First-principles data

When a 6-atom Mo cluster on bare RuO2(110) is calculated with DFT (PBEsol) (remark: the slab's magnetism may be an artefact; the same calculation in r2SCAN+rVV10 missed its lab check; reactions weren't searched for, so a lower one may exist), the energy of a form that breaks surface bonds, relative to the lowest intact form is -6.03 eV.
We ran r2SCAN+rVV10 on a free-standing (210) film of 16 cation layers cut from rock salt (Fm-3m) MgO (2×1 cell, with 2 HF taken up on each face per 39 Å² cell) (remark: not checked against measurements) and found that its surface energy (mean of both faces, relative to the crystal and free HF at 0 K) is -0.26 J/m², its energy relative to the bulk rock salt (Fm-3m) phase and free HF at 0 K is -40.3 meV per cation and its energy change from the bare film (per HF taken up, negative if favorable) is -2.842 eV.
We ran HSE06 (partly with r2SCAN force constants) + T-matrix and Boltzmann transport on a Sb_Al center in sapphire (Al2O3) (q = -2, Sb relaxed off-site, no electron–phonon scattering, defect density 1e20 cm⁻³) (remark: the same calculation in r2SCAN missed its lab check on dopants that give free carriers; the defect's scattering is probably a little low; the change in the bonds probably reaches beyond the atoms calculated) and found that its mean phonon-defect scattering rate (2 THz) is 4.9 ns⁻¹, its mean phonon-defect scattering rate (3 THz) is 55 ns⁻¹, its mean phonon-defect scattering rate (4 THz) is 560 ns⁻¹, its mean phonon-defect scattering rate (6 THz) is 330 ns⁻¹, its mean phonon-defect scattering rate (8 THz) is 250 ns⁻¹ and its mean phonon-defect scattering rate (12 THz) is 290 ns⁻¹.
We ran r2SCAN+rVV10 on HfO2 (Pca2₁) doped with Ti at 12.5% of the cation sublattice (single-domain (001) epitaxial film at -2% in-plane biaxial strain, single Hf28Ti4O64 SQS, 1 ∥ long axis, 3 ∥ polarization defined relative to the fluorite phase) and found that its clamped-ion piezoelectric constant e33 is 0.68 C/m², its internal-strain part of the piezoelectric constant e33 is -1.40 C/m² and its clamped-ion elastic constant C33 is 468 GPa.
We ran rev-vdW-DF2 on the dissociation of cyclo[CH2CH2CHCHCH]* into CpH* and H* on the Co(0001) surface (remark: this method missed its lab check) and found that its activation barrier from the adsorbed reactant is 0.27 eV.
When the N_Si–V_Si complex in Si-I (spin-polarized, total moment 1 μB at charge state 0 and 0 μB at charge state -1) is calculated with HISS (remark: the spin is unsure; such values missed their lab check), the relaxation energy (charge 0, from the geometry of charge -1) is 0.40 eV, the Huang Rhys factor (charge 0, from the geometry of charge -1) is 22, the effective phonon energy (charge 0, along the 0/-1 configuration coordinate) is 18 meV, the relaxation energy (charge -1, from the geometry of charge 0) is 0.24 eV, the Huang Rhys factor (charge -1, from the geometry of charge 0) is 17 and the effective phonon energy (charge -1, along the 0/-1 configuration coordinate) is 15 meV.
When gaseous InMe2(NEt2)⁻ (doublet, anion of: (diethylamido)dimethylindium) is calculated with ωB97X-D3(BJ), the Hirshfeld charge on the In atom is 0.17 e, the Hirshfeld charge on each methyl ligand is -0.34 e, the Hirshfeld charge on the diethylamido ligand is -0.49 e, the Hirshfeld spin population on the In atom is 0.68, the Hirshfeld spin population on each methyl ligand is 0.1 and the Hirshfeld spin population on the diethylamido ligand is 0.13.
When an isolated slab of 6 cation layers cleaved from bulk rutile TiO2 (P42/mnm) along the (101) plane (2×1 cell, with 2 × (O replaced by 2 F) on each face per 50 Å² cell) is calculated with PBEsol on r2SCAN+rVV10 geometries (remark: not checked against measurements; these methods wrongly put other TiO2 phases below rutile), the energy relative to the bulk rutile (P42/mnm) phase and free HF and H2O at 0 K is -13.9 meV per cation.